sX-LDA run on monoclinic C4H8N2OS (space group #14) finished: theoretical direct band gap = 3.873 eV
evGW0@PBEsol run on orthorhombic aluminum tetraoxycarbide (space group #36), biaxially strained by +1% in the (001) plane finished: theoretical direct band gap = 6.016 eV
M05-2X run on monoclinic Ca2LaNbO6 (space group #14), +1% [001] uniaxial strain finished: theoretical direct band gap = 8.396 eV
LDA run on Al3B4N7 (space group R3m), +1% uniaxial strain along [11-20] finished: theoretical direct band gap = 4.024 eV
r2SCANh run on Cs2LiNF6 (space group Fm-3m), at 3 GPa finished: theoretical direct band gap = 4.118 eV
HSE12s run on orthorhombic ScInSi2O7 (space group #74) finished: theoretical direct band gap = 5.631 eV
GW (G0W0@r2SCAN) run on triclinic CsH5P2O8 (space group #2), biaxially strained by -1.5% in the (100) plane finished: theoretical direct band gap = 8.989 eV
LDA run on Th3P4-type hafnium(IV) nitride, +1.2% [111] uniaxial strain finished: theoretical direct band gap = 0.897 eV; vs lab value: unstrained Hf3N4 (cubic (c-Hf3N4), I-43d): band gap 1.8 eV
HSE06+D3(BJ) run on monoclinic C6Br3F3 (space group #15) finished: theoretical direct band gap = 4.063 eV
r2SCAN run on wurtzite-stannite copper zinc silicon selenide, (010)-plane biaxial strain: +2%, cell clamped out of plane finished: theoretical direct band gap = 0.738 eV; vs lab value: unstrained Cu2ZnSiSe4 (wurtz-stannite, Pmn21): smallest direct gap 2.35 eV (300 K)
TASK run on orthorhombic magnesium orthotitanate (space group #74) finished: theoretical direct band gap = 4.424 eV
DD-PBE0 run on HfSiO4 (space group I41/amd) finished: theoretical direct band gap = 8.440 eV